We ran transition-state theory on PBEsol on a single Ag adatom at an A step (with a square microfacet) of Hf(0001) (remark: the same calculation in r2SCAN+rVV10 missed its lab check on barriers; the prefactor is assumed, and may be tenfold off) and found that its per-path rate constant for interlayer exchange down the step at 25 °C is 6.6e-05 s⁻¹, its per-path rate constant for interlayer exchange down the step at 100 °C is 0.13 s⁻¹, its per-path rate constant for interlayer exchange down the step at 250 °C is 700 s⁻¹ and its per-path rate constant for interlayer exchange down the step at 400 °C is 83000 s⁻¹.

When gaseous Zr(MeCp)(OMe) (name: methoxo(methylcyclopentadienyl)zirconium) is calculated with binary-encounter-Bethe (BEB) theory on G0W0 levels//ωB97X-D3(BJ) (remark: not checked against measurements), the peak electron-impact total ionization cross section (TICS) is 26.6 Å² and the incident electron energy at maximum ionization cross section is 69 eV.

We ran optB88-vdW//rev-vdW-DF2 on the surface reaction Rh(CH2CHCH2)(CO)2(ads) → Rh(CH2CHCH2)(CO)(ads) + CO(ads) on Rh(111) at an initial CO coverage of 7.9 nm⁻² (surface cell area 1.01 nm²) (remark: the same calculation in rev-vdW-DF2 missed its lab check on clean surfaces' barriers) and found that its transition-state energy relative to the adsorbed reactant is 0.36 eV, its ETS relative to the gas-phase reactant is -1.85 eV and its change in transition-state energy from the clean surface, with both energies relative to the gas is 1.14 eV.

When an ordered monolayer of the thiol C6H6S (R-SH → RS* + H*, R = phenyl, H* on a surface anion) on bare tetragonal SrTiO3(001), TiO2-ended (surface density 4.95 molecules per nm², 3 in each cell) is calculated with r²SCAN+rVV10 on rev-vdW-DF2 geometries (remark: this kind of calculation missed its lab check; such changes were mostly too negative; not every molecule is bonded to the surface; protons moved, so the layer isn't quite the equation's product), the Φ_coated − Φ_uncoated (step in E_vac at zero band bending) is 0.58 eV.

We ran LAK with a full core hole on r²SCAN geometries on an O atom (of a hydroxyl; neighbours Ga at 1.88 Å (which has 4 O), Zn at 2.00 Å (5 O); H at 0.966 Å; 0.97 Å from the defect) at interstitial H (charge +1; as a hydroxyl; nearest metals Ga at 2.4 Å, Zn at 2.4 Å, Ga at 3.0 Å, Zn at 3.1 Å and Zn at 3.5 Å) in non-crystalline Ga-Zn oxide of metal composition Ga:Zn = 1:1 (remark: such values missed their lab check; a learned potential made the glass) and found that its shift in the O K-edge absorption threshold with respect to the same atom without the defect is 0.49 eV and its defect-induced shift of the same atom's O K-edge absorption centroid is 0.66 eV.

We ran HSE06 hybrid DFT on an interstitial Mo atom (Mo_i) in cristobalite-like GeSe2 [I-42d] (remark: a lower state may be missing; less sure for a partly filled d or f shell; the host's gap may be too narrow; this method missed its lab check) and found that its (2−/0) charge transition level above the VBM is 1.74 eV, its (2−/0) charge transition level below the CBM is 0.70 eV, its (3−/2−) charge transition level above the VBM is 1.94 eV and its (3−/2−) charge transition level below the CBM is 0.51 eV.

When the band of the symmetric Ru-N stretch of N bonded to two C and two Ru (mixed with the Ru-C stretch of CH2 bonded to N and Ru; one mode per cell) at the reacting site after the step NMe2* → MeN=CH2* + H* (earlier: NMe2 is adsorbed alone) on bare ruthenium (0001) substrate (cell area 1.0 nm²) is calculated with r²SCAN+rVV10 (remark: not checked against measurements; the product may have lower forms), the IR intensity per cell with the field normal to the surface is 0.2 km/mol.

When the gas-phase ion-pair formation e⁻ + Ti(MeCp)H3 → TiH3⁺ (rearranged) + MeCp⁻ + e⁻ is calculated with r²SCAN-D4//ωB97X-D3(BJ) (remark: not checked against measurements), the thermodynamic threshold (T = 0 K) is 9.65 eV.

We ran HSE06 on r²SCAN geometries on amorphous Sc2O3 with one added Co atom (q = +2, cell-to-cell mean) (remark: not checked against measurements; a learned potential made the glass) and found that its Em (10 Å, from lowest-energy site) is 1.88 eV.

When a surface Co atom (bonded to 9 Co, and to C and O of the adsorbate; level with the adsorbate-free surface's top heavy atom; one of 3 alike) beside the adsorbed product of the step CCTBA → CO* + C11H10Co2O5* (CCTBA dissociates at its Co-C bond) on bare Co(0001) slab (surface coverage 1.19 nm⁻²) is calculated with r²SCAN+rVV10 (remark: the product may have lower forms), the smallest bonded Co–Co distance is 2.39 Å, the longest Co–Co bond length is 2.54 Å, the r(Co_surf–C_ads) is 2.15 Å and the r(Co_surf–O_ads) is 2.20 Å.

We ran HSE06 hybrid DFT on F at an O vacancy near the interface of SiO2 with Si-strained Si0.75Ge0.25(001) (a-SiO2 side of interface 1, d = 5.6 Å) (remark: one site in one model) and found that its net spin moment, q = +1 is 0.00 μB, its minimum bond length at the F atom (F–Si bond), charge state +1 is 1.764 Å and its intrinsic atomic orbital charge, F atom, q = +1 is -0.46 e.

We ran DFT (PBEsol) on diffusion of the pair of substitutional Sn and a vacancy on Al sites along the (211) twin boundary in θ-CuAl2 (remark: not checked against measurements; a lower path may exist) and found that its energy barrier to migration along [01-1] is 1.19 eV, its in-plane migration barrier perpendicular to [01-1] is 1.19 eV, its lowest-direction migration energy relative to bulk is 0.47 eV and its migration barrier in the easiest direction minus the bulk's, plus the segregation energy is -0.27 eV.